Zn₂Ag₃CuSi₂Te₈ [C2] by HSE06 (remark: doubtful: it includes the strain energy of another functional's geometry) → mixing energy relative to Cu₂ZnSiTe₄ and Ag₂ZnSiTe₄ in the I4̄2m structure 5.330 meV atom⁻¹